formula  case  theory  result
gaseous Si(OMe)3(Me-amd)  Me-amd: N,N'-dimethylacetamidinato  PBE0-D3(BJ)  min. d(Si-O) (central atom–ligand) 1.621 angstrom; longest Si-O bond length, centre to ligand 1.638 angstrom; min. d(Si-N) (central atom–ligand) 1.750 angstrom; longest Si-N bond length, centre to ligand 2.677 angstrom; q_IAO of the central Si 1.74 e; Bader charge of the central Si atom 3.24 e
gaseous Si(OMe)3(OAc)  -  PBE0-D3(BJ)  min. d(Si-O) (central atom–ligand) 1.618 angstrom; longest Si-O bond length, centre to ligand 2.914 angstrom; q_IAO of the central Si 1.83 e; Bader charge of the central Si atom 3.27 e
gaseous Si(OH)3(OMe)  name: trihydroxy(methoxy)silane  ωB97X-D3(BJ)  shortest Si–O bond length (central atom to ligand) 1.627 angstrom; largest Si–O separation between centre and ligand 1.638 angstrom; smallest oxygen–silicon–oxygen angle 106 degrees; largest oxygen–silicon–oxygen bond angle 115 degrees